Simulation summary

PBEsol predicts that CuCa2O2I (space group R-3m) has a bulk modulus K of 59 GPa.